First-principles data

Calculations on interfacial Ru in the Rh(111)/N-TiN(111) coincidence interface (N-terminated TiN) (solute coverage 1 atom per 1.00 nm², 16:13 coincidence cell, 13.9° rotation, TiN strained -0.4% and -0.4%) with DFT (r2SCAN) (remark: not checked against measurements; an idealized interface, with no sites tried inside the TiN; the host has moments that may be an artifact) yield a free-surface segregation energy from a substitutional site in bulk Rh (negative if bound) (solute on the TiN fracture surface) of 0.84 eV.